First-principles data

Task: estimate the revPBE+D3 result for Cd3 S2 Se1 (space group Imm2).
Answer: bulk modulus 55 GPa

Q: What does MACE-MPA-0 (machine-learned potential) give for ordered TiTa0.5Nb0.5O4 (space group Pnc2)?
A: The bulk modulus is 207 GPa.

Task: estimate the SevenNet-l3i5 (machine-learned potential) result for Sn3N4 (space group I-43d).
Answer: bulk modulus 92 GPa
In experiments on Sn3N4 (γ, spinel, Fd-3m), the bulk modulus is 149 GPa (equation of state).

Q: What does SevenNet-l3i5 (machine-learned potential) give for Fe1 Mn1 Ti2 (space group P4/mmm)?
A: The bulk modulus is 227 GPa.